Computed values

Formula & Space group & Case & Theory & Result \\
\hline
monoclinic HfO2 & P21/c & - & r2SCAN & shortest Hf–O interatomic distance 2.03 Å; Hf–O stretching force constant for the nearest O atom 7.6 eV/Å²; 2nd shortest Hf-O interatomic distance around Hf 2.04 Å; Hf–O stretching force constant for the 2nd nearest O atom 6.7 eV/Å²; Hf–O distance (3rd to 4th nearest O atoms) 2.13 Å; k$_{stretch}$(Hf–O) for the 3rd–4th nearest O 4.0 eV/Å² \\
B1 magnesium oxide & - & Hf substituting for Mg, in the q = +2 charge state & HSE06 & Hf-O bond length (6 nearest O atoms) 2.06 Å; stretching force constant between hafnium and each of its 6 nearest oxygen atoms 7.0 eV/Å² \\
alpha-beryllium oxide & - & Hf substituting for Be, in the q = +2 charge state & HSE06 & Hf-O bond length (3 nearest O atoms) 1.90 Å; interatomic distance r(Hf–O) to the 4th closest O atom 1.94 Å \\
alpha-alumina & - & Hf substituting for Al, charge-neutral, 1 unpaired spin & PBEsol & Hf-O bond length (3 nearest O atoms) 2.01 Å; d(Hf–O) for the 4th–6th nearest O atoms 2.17 Å \\